Crystal & Symmetry & Case & Functional & Remark & Result \\
\hline
Mn at the Σ7(111) twist GB in fcc Cu & - & one solute atom per 1.16 nm² & RPBE & the same calculation in r2SCAN missed its lab check & segregation energy at the preferred site with respect to the substitutional position in bulk Cu (negative = exothermic) -0.02 eV \\
a (110) superlattice of perovskite SrTiO3 and LaScO3 & - & 1 and 1 cation planes in turn, stress-free, space group P21 & r2SCAN+rVV10 & not checked against measurements & calculated band gap 3.49 eV \\
isolated system of one neutral technetium atom and one neutral mercury atom & - & lowest electronic state found & scalar-relativistic r2SCAN & - & energy of the next electron configuration found above the lowest at 1.5 Å separation 0.07 eV; energy of the next electron configuration found above the lowest at 1.6 Å separation 0.02 eV; energy of the next electron configuration found above the lowest at 1.8 Å separation 0.27 eV; energy of the next electron configuration found above the lowest at 2 Å separation 0.06 eV; energy of the next electron configuration found above the lowest at 2.2 Å separation 0.33 eV; energy of the next electron configuration found above the lowest at 2.4 Å separation 0.25 eV \\
amorphous WO3 with 4.1 × 10¹⁴ OH/cm² (model of W native oxide) & - & reaction Ru(cymene)(chd) → Ru(cymene)* + chd (Ru(cymene)(chd) = (1,3-cyclohexadiene)(p-cymene)ruthenium), 1.46 nm² cell, gas at 10 Pa & transition-state theory on optB88-vdW//r2SCAN+rVV10 & r2SCAN+rVV10 missed its lab check on sticking probabilities; a lower path may exist; an upper limit; from a constrained structure, not a true saddle; one patch of a glass that a learned potential made; with estimated vibrations & decadic logarithm of the reaction probability per incident molecule at 250 °C -8.9 \\
one As atom filling a single Ir vacancy 0.6 Å beneath the Si-terminated (011) facet of IrSi & - & axes b < a < c, As relaxes off the site & BEEF-vdW on rescaled rev-vdW-DF2 geometries & the same calculation in rev-vdW-DF2 missed its lab check on pure metals & As-on-Ir defect formation energy E_f (chemical potentials: gas-phase AsH3 − 3/2 H2 for As, elemental solid for Ir) 0.14 eV \\
Al-for-Si substitution in the TaN(001)/a-SiO2/TaN(001) stack (excess O: 4.0 nm⁻²) & - & 2.4 Å from the electrode's outer plane at interface 1, at a site bonded to 4 O, 8.0×10¹³ per cm² & LAK & one site in one model; the defect moves or rebonds away from this site; includes another atom's leaving its site & number of electrons the electrode gains from the defect, from Bader analysis -0.27; Bader charge on Al 2.62 e \\
clean (110) facet of Mo & - & MoCl5 adsorbed on a full inhibitor layer of trimethylamine (bound by NMe3 → C3H8N* + ½ H2; 3.3 per nm²), 1.54 nm² cell, gas at 10 Pa & transition-state theory on r2SCAN+rVV10 & not checked against measurements; the inhibitors move aside, over an unknown barrier; with estimated vibrations & base-10 logarithm of the equilibrium fractional coverage of the intact adsorbate at 400 °C, without reactions 0.0 \\
interstitial nitrogen at the coincidence boundary between RuAl(110) and the Si-terminated (111) surface of 3C-SiC & - & most stable interstitial site, one solute atom per 1.64 nm², matched at 13:20 surface cells, rotated by 16.1°, SiC strained by 0.8% and -1.3% & r2SCAN meta-GGA & not checked against measurements; an idealized interface, with no sites tried inside the SiC & E_segr vs interstitial solute in bulk RuAl (<0 = bound) -1.43 eV \\
diamond (carbon) & - & boron interstitial, charge -1, no free-carrier scattering, 1e20 defects/cm³ & PBEsol (partly with r2SCAN force constants) + T-matrix and Boltzmann transport & the same calculation in r2SCAN missed its lab check on dopants that give free carriers; from a small supercell, whose images affect the defect strongly & phonon thermal conductivity at 200 K 1690 W m-1 K-1; phonon thermal conductivity at 400 K 600 W m-1 K-1; phonon thermal conductivity at 600 K 466 W m-1 K-1 \\
interstitial B in the subsurface of Co/Si-terminated CoSi(100) & - & 1.3 B atoms/nm², most stable site up to 2.15 Å deep & BEEF-vdW on rescaled rev-vdW-DF2 geometries & the same calculation in rev-vdW-DF2 missed its lab check on pure metals; a host atom moved far off its site; metastable, as a structure with a displaced host atom lies lower; reference state: run without spin, though it may be magnetic & energy with respect to surface-adsorbed B 0.32 eV \\
elementary step NH3(ads) + Cl(ads) → NH2(ads) + HCl(ads) on the Al-terminated (100) surface of RuAl & - & - & harmonic transition-state theory on RPBE//rev-vdW-DF2 & a lower minimum lies just before the saddle & common logarithm of the rate constant of the forward reaction in s⁻¹ per site, at 200 °C and unit coverages -4.2; common logarithm of the rate constant of the forward reaction in s⁻¹ per site, at 300 °C and unit coverages -1.3; common logarithm of the rate constant of the forward reaction in s⁻¹ per site, at 400 °C and unit coverages 0.7 \\
HfO2 + 12.5 at.% La + 6.25 at.% W (cation basis), orthorhombic Pbca, antipolar & - & stress-free, one quasi-random Hf26La4W2O64 cell & r2SCAN+rVV10 & not checked against measurements & minimum pseudocubic lattice parameter 5.077 angstrom; median of the three pseudocubic lattice parameters 5.123 angstrom; long-axis lattice parameter of the pseudocubic cell 5.286 angstrom \\
aqueous-phase hydrolysis of the Si-O linkage by H3O⁺ in the Si(OSiH3)2Cl-OSiH3 cluster representing SiO2 & - & 3 further explicit waters, etchant at 1 mol/L, an alternative to the lowest path found, associative path & ωB97M-V/C-PCM//B3LYP-D4 & this method missed its lab check; a structure keeps a stray imaginary mode; probably too high, as the hydronium must stay beside the bond & activation free energy at 25 °C (largest rise from the reactants or any earlier minimum) 131.0 kJ mol⁻¹ \\
gas-phase dissociative electron attachment e⁻ + Ir(EtCp)(C2H4) → Ir(EtCp)⁻ + C2H4 & - & - & PBE0-D3(BJ)//ωB97X-D3(BJ) & not checked against measurements & thermodynamic threshold (T = 0 K) 2.03 eV \\
CCH2CHC/Rh(211) & - & - & r2SCAN+rVV10//rev-vdW-DF2 & the same calculation in rev-vdW-DF2 missed its lab check; the slab's lower magnetic state isn't used & formation energy referenced to gas-phase CH4 and H2 3.74 eV \\
c-Si (Fd-3m) at a substitutional Al doping level of 7.7×10²⁰ cm⁻³ (atomic fraction 1.56%) & - & periodic array of neutral dopants, at the undoped r2SCAN lattice, no spin-orbit coupling & HSE06 on r2SCAN geometries & this method missed its lab check & calculated dopant-induced band-gap change ΔE_g between host-derived band edges -0.096 eV \\
short-circuited Mo(110)/HfO2(001)/Mo(110) capacitor with a polar Pca2_1 film & - & 8 cation planes thick, bcc Mo strained to fit the film, abrupt single-domain model, polarization counted from cubic fluorite & LDA on r2SCAN+rVV10 geometries & not checked against measurements & out-of-plane electric field in the film (negative when opposite to the polarization) 1.2 MV/cm \\
w-CoO(0001) with a bridging OH density of 5.7 × 10¹⁴ cm⁻² (Co native oxide model) & - & aniline adsorbed, 1.40 nm² cell, gas at 10 Pa & transition-state theory on HSE06-D3(BJ)//r2SCAN+rVV10 & not checked against measurements; includes a rearrangement of the surface & base-10 logarithm of the equilibrium fractional coverage of the intact adsorbate at 250 °C, without reactions -0.4 \\
wurtzite AlN with compensating vacancies on 4.17% of the cation sites and compensating vacancies on 4.17% of the N sites & - & stress-free, Al46N46 cell, single domain & r2SCAN+rVV10 & - & piezoelectric constant e33 1.52 C/m²; piezoelectric constant e31 -0.56 C/m²; piezoelectric constant e15 -0.25 C/m²; clamped-film piezoelectric coefficient e31,f -1.05 C/m² \\
gas-phase abstraction reaction of Cl atoms with SiHCl3 to give SiCl3 and HCl & - & - & ωB97X-D3(BJ) & - & internuclear separation of the reacting Si–H bond in the first reactant 1.47 angstrom; Mayer bond order (MBO) of the reactive Si–H bond in the first reactant 0.94; Hirshfeld partial charge on the Si atom of the first reactant 0.35 e \\
GeTe (germanium monotelluride) & R3m & polar rhombohedral structure, in tension along [10-10], other stresses relaxed & RPBE & past the peak, where the crystal may have given way & true stress at 2.8% tensile strain 0.85 GPa \\
gaseous AlH2(hmds) & - & name: (bis(trimethylsilyl)amido)dihydridoaluminium & ωB97M-V//ωB97X-D3(BJ) & - & N 2p weight in the hole orbital created by vertical ionization 59 %; C 2p weight in the hole orbital created by vertical ionization 24 %; H 1s weight in the hole orbital created by vertical ionization 8 %; RMS radius of the vertically ionized orbital 2.1 angstrom \\
Li_Ta in a-Ru50Ta50 & - & mean over sites & PBEsol on r2SCAN geometries & not checked against measurements; a learned potential made the glass; only 2 sites gave a value; sites were chosen for an easy hop of the host's atom & defect-pair binding energy with a neighbouring V_Ta (positive: attractive, negative: repulsive) -0.04 eV; hopping barrier to a neighbouring vacant Ta site 0.05 eV \\
Al(C2H5)(2,4-pentanedionate) on NiAl(110) with Al/Ni termination & - & acac: acetylacetonate & rev-vdW-DF2 & this method missed its lab check & formation energy relative to Al(s), CH4(g), H2O(g) and H2(g) 3.59 eV \\
an intermediate of the gas-phase silylation Ir(acac)(cod) + SiH4 → Ir(SiH3)(cod) + Hacac & - & singlet, whose only reacting bonds are the old Ir-O and the new Ir-Si; Hacac: acetylacetone (enol), acac: acetylacetonate, cod: 1,5-cyclooctadiene & ωB97X-D3(BJ) & - & iridium–oxygen distance for the bond that the reaction cleaves 2.07 angstrom; MBO of the Ir–O bond that breaks in the reaction 0.77; hydrogen–silicon distance for the bond that the reaction cleaves 2.40 angstrom; MBO of the H–Si bond that breaks in the reaction 0.13; Ir–Si separation for the bond created by the reaction 2.35 angstrom; Mayer bond order of the Ir–Si bond formed in the reaction 0.97 \\
tetragonal (P42/nmc) HfO2 with Y on 6.25% of the cation sites and Nb on 6.25% of the cation sites & - & clamped to the polar phase's (001) plane at -2% biaxial strain, in its own lowest orientation, one quasi-random Hf28Y2Nb2O64 cell & r2SCAN+rVV10 & the tetragonal cell is distorted, and is tetragonal only on average & mean Bader charge on Y atoms 2.26 e; mean Bader charge on Hf atoms 2.73 e; mean Bader charge on Nb atoms 2.85 e; mean Bader charge on O atoms -1.35 e \\
Co (cobalt) & Fm-3m & unsupported (111) film with a thickness of 1.8 nm, made, 9 atomic layers & GGA-PBEsol & a lower magnetic state may have been missed & density of states at the Fermi level 1.23 states/(eV atom) \\
CHNH* → HCN* + H* on Ni/Si-terminated NiSi(111) & - & - & rev-vdW-DF2 & this method missed its lab check & activation energy from the adsorbed reactant 1.44 eV \\
OH-terminated α-cristobalite SiO2(101) bearing 4.9 single Si–OH groups per square nanometer & - & O atom (in C5MoO5; bonded to C; accepting an H bond from O; one of 4 alike) of the adsorbed product of the step Mo(CO)6 → Mo(CO)5* + CO, coverage 0.61 per nm² & r2SCAN+rVV10 & the product may have lower forms & d_O-C 1.15 angstrom; H-bond distance as acceptor, measured to the H on the donor O 1.93 angstrom; height above the topmost non-hydrogen atom of the adsorbate-free surface 1.5 angstrom \\
GaN in the wurtzite structure & - & (0001) film at -3% biaxial strain, uniform polarization reversal through the layered hexagonal structure & r2SCAN meta-GGA & - & P_sp (half the switching charge along c) 146.3 μC/cm² \\
the gas-phase dissociation GaMeI → GaMe + I & - & - & r2SCAN-D4//ωB97X-D3(BJ) & not checked against measurements & dissociation energy at 0 K 1.97 eV \\
BCl3 on clean TiN(100) & - & coverage 0.86 per nm², intact & RPA@PBEsol//r2SCAN+rVV10 & not checked against measurements & adsorption energy E_ads (negative = exothermic) -2.12 eV \\